Calculated properties

Formula & Space group & Case & Functional & Remark & Result \\
\hline
IrPd$_{8}$ & #139 & (001) facet, t$_{film}$ = 7.7 Å & BLYP & - & density of states within about 0.2 eV of the Fermi level 1.988 states/eV per atom \\
HfTa6Mo2 & C2/m & - & HSE06 & - & density of states within about 0.2 eV of the Fermi level 0.772 states/eV per atom \\
Au$_{2}$In & #140 & - & LDA & - & density of states within about 0.2 eV of the Fermi level 0.283 states/eV per atom \\
HfNbMn2 & P4/mmm & (110) surface, 8.7 Å film & PBEsol & - & density of states within about 0.2 eV of the Fermi level 0.940 states/eV per atom; spin polarisation near the Fermi level -43.26 %; largest spin moment on one atom 1.863 μB \\
ScTi$_{4}$Ir$_{5}$ & #123 & (110) facet, t$_{film}$ = 4.2 Å & PBEsol & - & density of states within about 0.2 eV of the Fermi level 0.848 states/eV per atom \\
MgSc2Co & P4/mmm & (110) surface, 4.4 Å film & r2SCAN & - & density of states within about 0.2 eV of the Fermi level 0.850 states/eV per atom; spin polarisation near the Fermi level 4.37 %; largest spin moment on one atom 0.855 μB \\
Ti$_{2}$Ir & #139 & (100) facet, t$_{film}$ = 7.6 Å & PBEsol & - & density of states within about 0.2 eV of the Fermi level 1.093 states/eV per atom \\
PtAl & - & (110) slab, slab thickness of about 9 Å & PBEsol & - & density of states within about 0.2 eV of the Fermi level 0.391 states/eV per atom \\
Rh$_{3}$GeBi$_{2}$ & #36 & (100) facet, t$_{film}$ = 11.6 Å & r2SCAN & - & density of states within about 0.2 eV of the Fermi level 0.642 states/eV per atom \\
Pd$_{4}$As & #114 & (001) facet, t$_{film}$ = 11.3 Å & HSEsol & - & density of states within about 0.2 eV of the Fermi level 0.416 states/eV per atom \\
Sc$_{2}$Mo$_{2}$C$_{3}$ & #12 & (001) facet, t$_{film}$ = 5.2 Å & LDA & - & density of states within about 0.2 eV of the Fermi level 0.708 states/eV per atom \\
La$_{5}$NS$_{4}$ & #139 & - & r2SCAN+rVV10 & - & density of states within about 0.2 eV of the Fermi level 0.436 states/eV per atom \\
Sc$_{2}$CrC$_{2}$ & #12 & (001) facet, t$_{film}$ = 22.0 Å & LDA & - & density of states within about 0.2 eV of the Fermi level 0.646 states/eV per atom \\
PtAu & #129 & (110) facet, t$_{film}$ = 7.9 Å & r2SCAN & - & density of states within about 0.2 eV of the Fermi level 0.773 states/eV per atom \\
Ca6PdBi2 & P-62m & (10-10) surface, 14.5 Å film & HSE06 & - & density of states within about 0.2 eV of the Fermi level 0.416 states/eV per atom \\
Co$_{4}$Pt$_{3}$ & #139 & (101) facet, t$_{film}$ = 7.9 Å & r2SCAN+rVV10 & - & density of states within about 0.2 eV of the Fermi level 0.945 states/eV per atom; spin polarisation near the Fermi level -55.22 %; largest spin moment on one atom 2.188 μB \\
Ti3Zn2Ga & P4/mmm & (110) surface, 4.0 Å film & HISS+SOC & doubtful: the k-mesh, or the interpolation on it, may be too coarse & density of states within about 0.2 eV of the Fermi level 0.360 states/eV per atom \\
Ti$_{3}$VC$_{2}$N$_{2}$ & #12 & (010) facet, t$_{film}$ = 4.5 Å & HSE06 & doubtful: the average over energy may be far from the value at the Fermi level itself, and can even change the other way & density of states within about 0.2 eV of the Fermi level 0.274 states/eV per atom \\
Co$_{2}$NiSi$_{3}$ & #164 & - & HSE06 & - & density of states within about 0.2 eV of the Fermi level 0.299 states/eV per atom \\
CoNi2InSb & P-6m2 & (11-20) surface, 6.2 Å film & r2SCAN & - & density of states within about 0.2 eV of the Fermi level 0.816 states/eV per atom \\
Sc$_{5}$GaTe$_{4}$ & #87 & (100) facet, t$_{film}$ = 9.1 Å & HSE06 & - & density of states within about 0.2 eV of the Fermi level 0.518 states/eV per atom \\
ordered Zr$_{0.8}$Ti$_{0.2}$N & #87 & - & vdW-DF2 & - & density of states within about 0.2 eV of the Fermi level 0.415 states/eV per atom \\
V$_{3}$Ru & #225 & (110) facet, t$_{film}$ = 6.3 Å & r2SCAN & - & density of states within about 0.2 eV of the Fermi level 1.184 states/eV per atom \\
Sc$_{4}$Rh$_{2}$AuCu & #166 & - & SOGGA & - & density of states within about 0.2 eV of the Fermi level 0.612 states/eV per atom \\
DyHg & #221 & - & PBEsol+SOC & - & density of states within about 0.2 eV of the Fermi level 4.107 states/eV per atom; largest spin moment on one atom 4.420 μB; largest orbital moment on one atom, in size 3.308 μB \\
Ta4C2SbAs & P-6m2 & - & PBEsol & - & density of states within about 0.2 eV of the Fermi level 0.398 states/eV per atom; shear modulus (Hill average) 110.9 GPa; Young's modulus (Hill average) 284.1 GPa; elastic constant C11 338.3 GPa; elastic constant C12 113.6 GPa; elastic constant C13 174.4 GPa \\
Co$_{2}$PtNi$_{3}$ & #38 & (010) facet, t$_{film}$ = 7.7 Å & HSEsol & doubtful: the run may have ended in a false, metastable or unconverged electronic or spin state & density of states within about 0.2 eV of the Fermi level 0.212 states/eV per atom; spin polarisation near the Fermi level -2.09 %; largest spin moment on one atom 2.248 μB \\
NbRuCu & I4mm & (110) surface, 11.4 Å film & HSE06 & - & density of states within about 0.2 eV of the Fermi level 0.425 states/eV per atom \\
MgZrSn & - & (001) slab, slab thickness of about 8 Å, indexed in the ordered cell, Sn atoms nearest the surface replaced with Si & TM & doubtful & density of states within about 0.2 eV of the Fermi level 1.125 states/eV per atom \\
PbFCl-type cerium oxychloride & - & - & PBEsol & doubtful & density of states within about 0.2 eV of the Fermi level 3.236 states/eV per atom \\
BaSr$_{4}$Ca$_{8}$ & #12 & (110) facet, t$_{film}$ = 15.5 Å & HISS & - & density of states within about 0.2 eV of the Fermi level 0.955 states/eV per atom \\
Sc$_{3}$Cu$_{3}$SiGe$_{2}$ & #189 & - & HSE06 & - & density of states within about 0.2 eV of the Fermi level 0.114 states/eV per atom \\